DFT results

When the point defect Ni_Mo in D019 MoCo3 (1 in 6) is calculated with r²SCAN (remark: doubtful), the ΔE_sub is 0.57 eV.
We ran r2SCAN+SOC on the neutral point defect v_Ga (8-fold site) in Ca2Pt4AgGa3 [No. 115] (30-atom cell) and found that its electronic density of states near the Fermi level (within about 0.4 eV) is 0.325 states/eV per atom.
When RaSr2NiO5 [No. 71] is calculated with GGA-PBEsol, the atomic volume is 14.4 Å³/atom.
When the (010) surface of Hg3S2Se [Cc] (19.0 Å film) is calculated with r²SCAN, the valence band maximum below the vacuum level is 5.62 eV.
When a (100)-oriented film of TaWO4 (about 8 Å thick ({001} on the underlying tetragonal axes), with Ru for the outermost Ta) is calculated with HSE, the magnetic moment is 0.00 μB/atom.
When the (11-20) surface plane of Hf2CN4 [No. 164] (5.3 Å film) is calculated with HSE, the E_vac − E_CBM is 2.89 eV.
When SnTiS2Te2 [No. 44] is calculated with r²SCAN, the E_form is -0.69 eV per atom.
When a (010) film of LaYIrGa (about 10 Å thick (on the ordered crystal's own axes)) is calculated with vdW-DF-C09, the electronic density of states near the Fermi level (within about 0.2 eV) is 0.801 states/eV per atom.
When Lu2HfIn5 [No. 65] is calculated with optB88-vdW (remark: doubtful: it includes the strain energy of another functional's geometry), the alloy formation enthalpy from the Cmmm parent compounds Lu3In5 and Hf3In5 is 11.06 meV atom⁻¹.
When the point defect Ti_Hf in HfZrNbN3 [No. 187] (1 in 8) is calculated with r²SCAN (remark: doubtful), the ΔE_sub is 0.11 eV.
In the lab, FePt3 (Pm-3m) shows an ordered moment of 3.3 μB (for Fe). When FePt3 [P4/mmm] is calculated with v2-sregTM, the electronic density of states near the Fermi level (within about 0.4 eV) is 0.848 states/eV per atom and the largest on-site spin moment is 3.329 Bohr magnetons.
We ran HSE on the (110) surface of ScAg4 [I4/m] (9.2 Å film) and found that its work function is 4.06 eV.
We ran GGA-PBEsol on Co2GaGe2 [No. 164] and found that its incompressibility is 155 GPa.
We ran HSE on Si3Ge2C3 [C2] and found that its calculated band-gap energy is 0.96 eV.
We ran GGA-PBEsol on the neutral point defect Tl_I in a sheet of AcTlI (24-atom cell) and found that its valence band maximum below the vacuum level is 3.73 eV.
We ran r2SCAN+SOC on Ca4MgAg [P4/mmm] and found that its electronic density of states near the Fermi level (within about 0.4 eV) is 0.844 states/eV per atom.